DFT results

YAl2BN4 (space group P3m1) by rev-vdW-DF2 -> near-Fermi-level density of states (DOS, window half-width ≈ 0.2 eV) 0.152 states/eV per atom
CoIn2Ni (space group P4/mmm) by LDA (VWN) -> near-Fermi-level density of states (DOS, window half-width ≈ 0.2 eV) 0.688 states/eV per atom, near-EF spin polarization -21.96 %, highest spin moment of any atom 0.680 μ_B
zirconium(IV) selenide (space group Fm-3m) by optB88-vdW -> near-Fermi-level density of states (DOS, window half-width ≈ 0.2 eV) 0.691 states/eV per atom, Fermi velocity averaged over the Fermi surface 2.549 10⁵ m/s, ΔE relative to P21/c 235.5 meV atom⁻¹
LaZrBr2, sheet, +3.6% biaxial strain in its plane by PBE -> near-Fermi-level density of states (DOS, window half-width ≈ 0.2 eV) 1.218 states/eV per atom, strain energy 16.35 meV atom⁻¹, mean in-plane 2D stress (positive = tensile) 2.240 N/m
PbZnSSe (space group P4/mmm) by LDA -> near-Fermi-level density of states (DOS, window half-width ≈ 0.2 eV) 0.202 states/eV per atom, Fermi velocity averaged over the Fermi surface 7.671 10⁵ m/s
Ru3Sb (space group Pmmn) by PBEsol -> near-Fermi-level density of states (DOS, window half-width ≈ 0.2 eV) 0.979 states/eV per atom, G_Hill 77.16 GPa, E_Hill 210.6 GPa, νH 0.365, speed of sound (longitudinal, polycrystalline) 5.516 km s⁻¹, shear sound speed (polycrystalline) 2.545 km s⁻¹
NbSTe (space group P-3m1) by optB88-vdW -> near-Fermi-level density of states (DOS, window half-width ≈ 0.2 eV) 0.783 states/eV per atom
dicalcium germanide (space group P63/mmc), 8 GPa by WC -> near-Fermi-level density of states (DOS, window half-width ≈ 0.2 eV) 0.079 states/eV per atom